Au₃Ag₅ in I-4m2, no. 119, (100) surface plane, 4.1 Å thick film by DFT-r2SCAN -> E_surf 1.1 J m-2
SrMg₂Zn₂In₂ in R-3m, no. 166, (11-20) surface plane, 9.2 Å thick film by r2SCAN+D3(BJ)+SOC (remark: doubtful: it includes the strain energy of another functional's geometry) -> E_surf 0.9 J m-2
RuAl₂ in I4/mmm, no. 139, (101) surface plane, 11.7 Å thick film by MACE-MPA-0+D3(BJ) (machine-learned potential) -> E_surf 2.5 J m-2
BaTiV2O8 in C2/m, (110) surface, 4.7 Å film by MACE-MPA-0 (machine-learned potential) -> E_surf 0.4 J m-2
Ti₂Co in I4/mmm, no. 139, (100) surface plane, 11.8 Å thick film by DFT-PBEsol -> E_surf 2.6 J m-2
NaAgC₂ in P4/mmm, no. 123, (110) surface plane, 7.9 Å thick film by PBEsol+D3 (remark: doubtful: it includes the strain energy of another functional's geometry) -> E_surf 0.4 J m-2
WCr in Pm-3m, no. 221, (110) surface plane, 10.6 Å thick film by DFT-HSE06 (remark: doubtful: it includes the strain energy of another functional's geometry) -> E_surf 3.9 J m-2
Sr₂PdAl in R3m, no. 160, (11-20) surface plane, 8.7 Å thick film by SG4 (remark: doubtful: it includes the strain energy of another functional's geometry) -> E_surf 0.7 J m-2
WIr₂Ga in P4/mmm, no. 123, (110) surface plane, 4.0 Å thick film by DFT (LDA) (remark: doubtful: it includes the strain energy of another functional's geometry) -> E_surf 3.2 J m-2
ZnMoO4 in P2/c, (001) surface, 9.7 Å film by DFT-HSE06 -> E_surf 0.5 J m-2
Nb₃Si₂ in P4/mbm, no. 127, (100) surface plane, 6.7 Å thick film by DFT-PBEsol -> E_surf 2.8 J m-2
Pd₄Cu₃In₂ in C2/m, no. 12, (010) surface plane, 6.0 Å thick film by DFT-PBEsol -> E_surf 1.5 J m-2
Ti5VRh6 in Immm, (001) surface, 12.1 Å film by PET-OMAD-S (machine-learned potential) -> E_surf 2.2 J m-2
FrRhF₆ in R-3, no. 148, (11-20) surface plane, 12.0 Å thick film by DFT-r2SCAN -> E_surf 0.1 J m-2
Ba₂Zn in I4/mmm, no. 139, (110) surface plane, 14.3 Å thick film by PET-OMat-S (machine-learned potential) -> E_surf 0.3 J m-2
LaYSc2O6 in Pmn21, (010) surface, 11.5 Å film by r2SCAN+D3(BJ)-ATM -> E_surf 1.5 J m-2
NbRhCoGa in F-43m, (110) surface, 8.6 Å film by DFT-HSE06 (remark: doubtful: it includes the strain energy of another functional's geometry) -> E_surf 2.4 J m-2
LaFeSi3 in I4mm, (100) surface, 4.1 Å film by DFT-r2SCAN -> E_surf 1.1 J m-2
RbGeF2Cl in P21/m, (010) surface, 9.0 Å film by PET-MAD-S 1.6 (machine-learned potential) -> E_surf 0.2 J m-2
NpNi₂Ge₂ in I4/mmm, no. 139, (100) surface plane, 8.0 Å thick film by DFT-PBEsol (remark: not the ground state) -> E_surf 1.7 J m-2
In₂VO₅ in Cmcm, no. 63, (001) surface plane, 15.4 Å thick film by HISS (remark: doubtful: it includes the strain energy of another functional's geometry) -> E_surf 0.7 J m-2
CaPd₂Sn in Pmmn, no. 59, (001) surface plane, 10.6 Å thick film by DFT-PBEsol -> E_surf 0.6 J m-2
ordered Cs₀.₅Li₀.₅Cl in P4/nmm, no. 129, (001) surface plane, 9.4 Å thick film by DFT-HSE06 -> E_surf 0.1 J m-2
RhCu5Al6 in Cmmm, (010) surface, 6.3 Å film by DFT-HSE06 (remark: doubtful: it includes the strain energy of another functional's geometry) -> E_surf 1.2 J m-2